{"compound": "hexagonal intermetallic Mg14NbGa", "space_group": "#187", "system": "neutral O interstitial, cell size N_atoms = 32", "method": "PBEsol", "DOS within ~0.4 eV of E_F [states/eV per atom]": 0.443}
{"compound": "rhombohedral WRu3Ge4 (tungsten ruthenium germanide)", "space_group": "#146", "system": "neutral Ru-site vacancy, cell size N_atoms = 32", "method": "AM05", "DOS within ~0.4 eV of E_F [states/eV per atom]": 0.608}